Simulation summary

With SCAN+rVV10, we obtain for a neutral Bi interstitial in Ca2BiAs in P4/mmm (32-atom cell, from the pure elements) (remark: doubtful: it includes the strain energy of another functional's geometry) a formation enthalpy of 2.2 eV.
With HSEsol, we obtain for the (010) surface of In3GaPAs3 in Cm (6.3 Å film) a VBM depth below vacuum of 5.5 eV.
With PBE0, we obtain for Zr on the Hf site (ZrHf) in hafnium iodide HfI4 in P2/c (25% Zr doping) a calculated maximum gap around the Fermi energy of 3.654 eV and a calculated highest occupied to lowest unoccupied eigenvalue gap of 3.654 eV.
Calculations on CaBSi in P-6m2 with HSE yield a D(E) averaged from about 0.2 eV below to about 0.2 eV above EF of 0.270 states/eV per atom and a Fermi velocity averaged over the Fermi surface of 7.159 10⁵ m/s.
Calculations on intermetallic Co2NiAl5 in R-3m with MACE-MPA-0 (machine-learned potential) yield an elastic stiffness constant C44 of 40.86 GPa and a ν (Hill average) of 0.331.
Calculations on intermetallic Fe4Pd5 in I4/mmm with r2SCAN+rVV10 yield a D(E) averaged from about 0.4 eV below to about 0.4 eV above EF of 0.819 states/eV per atom, a spin polarization near the Fermi level of -66.08 % and a maximum atom-resolved spin moment of 3.292 μ_B.
With GGA-PBEsol, we obtain for K2N2Cl in C2/m a volume of 23 Å^3/atom.
With HSE12, we obtain for the (100) surface plane of rubidium thallium bromide Rb2TlBr3 in Immm (film 9.5 angstroms in thickness) (remark: doubtful: it includes the strain energy of another functional's geometry) a surface energy γ of 0.2 J m-2.
With HSE, we obtain for the potassium cadmium tin sulfide K2CdSnS4 in C2 a volume of 29 Å^3/atom.
Calculations on Sb on the As site (SbAs) (4-fold site) in AlB4P3As2 in R3m (sublattice concentration 1/14) with HSE yield an a-axis lattice constant of 3.394 angstrom, a c-axis lattice parameter of 42.45 angstrom, a doped-site bond distance d_avg, averaged over the 4 nearest neighbours of 2.204 angstrom and a per-atom volume change ΔV/V0 of 0.858 %.
Calculations on ordered Cd0.2Hg0.8Se0.2S0.8 in P1 with BEEF-vdW yield an E_mix (ref. CdHg4Se5 and CdHg4S5, both I-4) of 2.901 meV/atom.
Calculations on the (100) surface plane of ordered AlP0.5As0.5 in Pmn2_1 (film 3.9 angstroms in thickness) with MS1 (remark: doubtful: it includes the strain energy of another functional's geometry) yield a surface energy γ of 0.7 J m-2.
With GGA-PBEsol, we obtain for the (110) surface plane of strontium ruthenium oxide Sr2Ru3O8 in C2/m (film 10.8 angstroms in thickness) a D(E) averaged from about 0.2 eV below to about 0.2 eV above EF of 0.494 states/eV per atom and a maximum atom-resolved spin moment of 0.000 μ_B.
Calculations on the (001) surface plane of cesium palladium hydride Cs2PdH2 in Pnnm (film 16.3 angstroms in thickness) with HISS+SOC yield a calculated direct band gap of 2.469 eV.
Calculations on the (100) surface plane of tantalum nitride Ta4N5 in I4/m (film 10.2 angstroms in thickness) with r²SCAN yield a surface energy γ of 2.2 J m-2.
With r2SCAN+SOC, we obtain for neutral interstitial Pt (Pt_{i}) in intermetallic Y4PtGa3 in P1 (32 atoms per supercell, pure elements as reference) (remark: doubtful: it includes the strain energy of another functional's geometry) a formation enthalpy of 0.1 eV.
Calculations on Si substituting for Ni in B2 NiAl in Pm-3m (1 in 16) with MACE-MPA-0 (machine-learned potential) yield a ΔE_sub of 2.2 eV.
With MACE-MPA-0 (machine-learned potential), we obtain for the tantalum vanadium carbide TaV5C4 in C2/m a bulk modulus B0 of 247 GPa.
Calculations on Si substituting for P (next to 2 Nb and 4 Ta) in TaNbAsP in P1 (1 in 12) with r2SCAN+D3(BJ) (remark: doubtful: it includes the strain energy of another functional's geometry) yield a ΔE_sub of 1.7 eV.
With LDA, we obtain for the (10-10) surface of MgCd2Se3 in P-3m1 (13.7 Å film) (remark: doubtful: it includes the strain energy of another functional's geometry) a surface energy γ of 0.7 J m-2.
With r²SCAN, we obtain for In on the Ti site (InTi) (next to 9 Pd and 5 Ti) in intermetallic Ti3Pd5 in P4/mmm (8.33% In doping) an a-axis lattice constant of 3.273 angstrom, a c-axis lattice parameter of 11.54 angstrom, a doped-site bond distance d_avg, averaged over the 14 nearest neighbours of 2.975 angstrom and a per-atom volume change ΔV/V0 of 0.679 %.
Calculations on Co on the Cu site (CoCu) (site 1 of 2) in kesterite-type Cu2ZnSnSe4 (sublattice concentration 1/8) with r²SCAN yield an a-axis lattice constant of 5.720 angstrom, a c-axis lattice parameter of 11.38 angstrom, a doped-site bond distance d_avg, averaged over the 4 nearest neighbours of 2.409 angstrom and a per-atom volume change ΔV/V0 of 0.731 %.
With r2SCAN+D3(BJ), we obtain for the (110) surface plane of intermetallic RuIrCuAl in P4mm (film 8.1 angstroms in thickness) a WF of 4.9 eV.
With r2SCAN+D3(BJ), we obtain for Bi5SbTe8S in Cm a hole effective mass (harmonic mean over directions) of 0.396 m₀ and an E_mix (ref. Bi5SbTe9 and Bi5SbS9, both Cm) of 12.24 meV/atom.
With MACE-MPA-0+D3(BJ) (machine-learned potential), we obtain for Cd substituting for Bi in Bi2O2Se in I4/mmm (1 in 10) a ΔE_sub of 0.9 eV.
Calculations on intermetallic TaAu4 in I4/mmm with HSE yield a volume of 17 Å^3/atom.
Calculations on Y2Cu2In in C2/m with r²SCAN yield a D(E) averaged from about 0.4 eV below to about 0.4 eV above EF of 0.673 states/eV per atom.
With r²SCAN, we obtain for As substituting for Al in gamma-TiAl in P4/mmm (1 in 16) an a-axis lattice constant of 2.810 angstrom, a c-axis lattice parameter of 4.051 angstrom, a doped-site bond distance d_avg, averaged over the 12 nearest neighbours of 2.822 angstrom and a per-atom volume change ΔV/V0 of -0.421 %.
With HSE, we obtain for the (010) surface of V5Ir in Cmmm (18.7 Å film) a D(E) averaged from about 0.2 eV below to about 0.2 eV above EF of 0.640 states/eV per atom.
Calculations on a (010) film of HfCo6Zn5 (about 12 Å thick ({110} on the underlying cubic axes), with Hg for the outermost Zn) with r²SCAN yield a calculated band gap Eg of 0.0 eV.
Calculations on intermetallic Co3RuCu2Al6 in I4mm with mBEEF (remark: doubtful: it includes the strain energy of another functional's geometry) yield a formation energy from the elements of -0.6 eV atom⁻¹.
With r2SCAN+rVV10, we obtain for Cd on the Al site (CdAl) in indium gallium aluminum nitride In3GaAl2N6 in C2 (sublattice concentration 1/8) a ΔE_sub of 5.6 eV.